Computed values

Cr3O5 in C2/c; PBE+U; energy of formation -2.2 eV/atom
orthorhombic Ta3Ni4Be2Si2 in No. 71; DFT (PBE); energy of formation -0.4 eV/atom
PbSb2O6-type SrSb2O6 in P-31m; HSE06 hybrid DFT; energy of formation -1.9 eV/atom
rhombohedral Mg2Ru5Sb3 in No. 166; r2SCAN meta-GGA; energy of formation -0.2 eV/atom
orthorhombic cesium zirconate (Cs2ZrO3) in No. 63; r²SCAN+rVV10; energy of formation -2.7 eV/atom
YCuB4 in Cmmm; DFT (PBE); energy of formation -0.4 eV/atom
RuIrO4 in Cmmm; r2SCAN meta-GGA; energy of formation -1.1 eV/atom
orthorhombic Lu2Tl3 in No. 43; r2SCAN meta-GGA; energy of formation -0.3 eV/atom